Within HSE06 on r²SCAN geometries, an O atom (bonded to 3 Ga; 3.91 Å from the defect) at an O vacancy (charge 0; the missing O was bonded to 3 Ga; nearest metals Ga at 1.6 Å, Ga at 1.6 Å, Ga at 2.3 Å, Ga at 3.3 Å and Ga at 3.7 Å) in non-crystalline Ga-Zn oxide of metal composition Ga:Zn = 5:1 (remark: such values missed their lab check; a learned potential made the glass) is found to have a nuclear quadrupole coupling constant C_Q of ¹⁷O of 5.56 MHz.
Within LAK on r²SCAN geometries, an O atom (bonded to 1 In, 1 Ga and 2 Zn; to 2 In and 2 Zn without the defect; 3.49 Å from the defect) at an O vacancy (charge 0; the missing O was bonded to 1 In, 1 Ga and 2 Zn; nearest metals Ga at 1.5 Å, Zn at 1.8 Å, In at 2.3 Å, Zn at 2.6 Å and Ga at 3.4 Å) in amorphous InGaZnO4 (cooled at 270 K/ps) (remark: such values missed their lab check; a learned potential made the glass; the structure isn't a minimum in HSE06; includes a lasting rearrangement of the glass; the sign means little, as η is near 1) is found to have a nuclear quadrupole coupling constant C_Q of ¹⁷O of 1.73 MHz.
Within LAK on r²SCAN geometries, an O atom (bonded to 4 Zn; 3.33 Å from the defect) at interstitial H (charge -1; as H on metal; nearest metals Zn at 1.7 Å, Zn at 1.8 Å, Zn at 2.6 Å, Zn at 3.3 Å and Zn at 3.3 Å) in amorphous Ga-Zn oxide (Ga:Zn = 1:5) (remark: such values missed their lab check; a learned potential made the glass; usually not the lowest form at this charge) is found to have a nuclear quadrupole coupling constant C_Q of ¹⁷O of 1.52 MHz.
Within LAK on r²SCAN geometries, an O atom (bonded to 1 In, 1 Ga and 1 Zn; 3.23 Å from the defect) at an O vacancy (charge 0; the missing O was bonded to 1 In, 1 Ga and 1 Zn; nearest metals Ga at 1.4 Å, In at 1.8 Å, Zn at 2.4 Å, Zn at 3.2 Å and Zn at 3.3 Å) in amorphous In-Ga-Zn oxide (In:Ga:Zn = 1:1:2) (remark: such values missed their lab check; a learned potential made the glass) is found to have a nuclear quadrupole coupling constant C_Q of ¹⁷O of 5.01 MHz.